Calculations on Mo2 S2 Se1 Te1 [P3m1] ((0001)-plane biaxial strain: -1%) with r2SCAN+rVV10 yield a mean electron mass of 0.57 electron masses.
With r²SCAN, we obtain for Ge1 O8 Ti2 Zr1 [Cm] (under 5 GPa) a mean electron mass of 1.15 electron masses.
Calculations on Cd1 F4 H2 [C2/m] with rev-vdW-DF2 yield a mean electron mass of 0.50 electron masses.
Calculations on S [Cmcm] (under 6 GPa) with HSE06+D3 yield a mean electron mass of 0.44 electron masses.
With DFT-LDA, we obtain for Cs2MnCl4 [I4/mmm] (remark: not the ground state) a mean electron mass of 1.43 electron masses.
With r²SCAN, we obtain for Ga3Al2P4Sb [Cm] a mean electron mass of 0.37 electron masses.
With DFT-LDA, we obtain for Mg2PbHg4S7 [R3m] a mean electron mass of 0.09 electron masses.
Calculations on C2H10N2O5 [P21212] (at 8 GPa) with DFT-LDA yield a mean electron mass of 1.46 electron masses.
With r2SCAN+D3(BJ), we obtain for C5H4F2OS2 [C2/c] (remark: doubtful) a mean electron mass of 2.20 electron masses.
Calculations on Cs2 Li4 O6 W1 [P-3m1] with GGA-PBEsol yield a mean electron mass of 1.08 electron masses.
Calculations on C₃H₆O [P2₁/c] (under 6 GPa) with DFT-LDA (remark: doubtful) yield a mean electron mass of 2.34 electron masses.
With GGA-PBEsol, we obtain for Ca6 N6 O1 W2 [R-3] (under 9 GPa) a mean electron mass of 1.20 electron masses.
With MS-PBEl, we obtain for WSe2 [P-6m2] (at 0.5 GPa) a mean electron mass of 0.53 electron masses.
Calculations on Ge2H2Cl4 [P21/c] with HISS yield a mean electron mass of 2.20 electron masses.
With r2SCAN+D3(BJ), we obtain for H3 Li1 O2 [C2/m] ((001)-plane biaxial strain: +0.75%) a mean electron mass of 0.55 electron masses.
Calculations on Al1 Ga1 K4 Li2 P4 [I222] (under 8 GPa) with r²SCAN yield a mean electron mass of 0.63 electron masses.
Calculations on Au1 Bi3 O6 [P2/m] with MGGAC yield a mean electron mass of 1.08 electron masses.
Calculations on a sheet of ScSb3Se4Te2 with GGA-PBEsol yield a mean electron mass of 0.17 electron masses.
With HSE, we obtain for Cr1 K1 Li1 O4 [I-4] a mean electron mass of 3.96 electron masses.
With GGA-PBEsol, we obtain for Ge2 N8 Si1 Sn3 [R3m] a mean electron mass of 0.21 electron masses.
Calculations on Al1 P1 Se2 Te2 [P1] with PBEsol+D3(BJ) yield a mean electron mass of 0.64 electron masses.
Calculations on I6 In2 Na1 Y1 [R3] with GGA-PBEsol yield a mean electron mass of 1.39 electron masses.
With GGA-PBEsol, we obtain for Ca3 Ga3 O14 Si2 Ta1 [P321] a mean electron mass of 0.63 electron masses.
With GGA-PBEsol, we obtain for La2SiO5 [C2/c] (-1.5% biaxial strain in the (001) plane) a mean electron mass of 0.71 electron masses.
Calculations on Rb2BaCd2S4 [C2/m] with r²SCAN yield a mean electron mass of 0.31 electron masses.
With GGA-PBEsol, we obtain for Ba1 Ca5 O8 Zr1 [Immm] a mean electron mass of 0.69 electron masses.
With rev-vdW-DF2, we obtain for C4 Cl3 Co1 Ge1 O4 [R3] (under 1 GPa) a mean electron mass of 2.05 electron masses.
Calculations on K2TeCl4Br2 [I4/mmm] with vdW-DF3-opt1 yield a mean electron mass of 0.42 electron masses.
Calculations on h-WO₃ [P6/mmm] ((11-20)-plane biaxial strain: +2%) with r²SCAN yield a mean electron mass of 0.28 electron masses. As measured, unstrained WO3 (P21/c) has an electron mass of 0.9 m_e (298 K, approximate value).
With rVV10, we obtain for C₂H₁₂Ga₂N₂ [P2₁/c] (under 2 GPa) (remark: doubtful) a mean electron mass of 1.54 electron masses.
With EV93, we obtain for Nb3 O6 Zr1 [R-3] (remark: doubtful) a mean electron mass of 2.53 electron masses.
With r2SCAN+rVV10, we obtain for O8 Sn1 W2 [P-3m1] (remark: doubtful) a mean electron mass of 2.15 electron masses.